- MgCd3STe3 (R3m), V_Cd^0 (next to 1 S and 3 Te), supercell of 32 atoms: DD-r²SCANH (remark: doubtful: the moment doesn't fit the electron count, so bands are partly filled on this k-mesh) computed largest eigenvalue gap in the neighborhood of the Fermi level 1.151 eV, computed occupied-unoccupied gap 0.000 eV, net spin magnetisation per cell 1 Bohr magnetons, largest single-site spin moment (m_max) 0.140 Bohr magnetons
- SnPtS4 (P3m1): rev-vdW-DF2 computed largest eigenvalue gap in the neighborhood of the Fermi level 0.681 eV, computed occupied-unoccupied gap 0.681 eV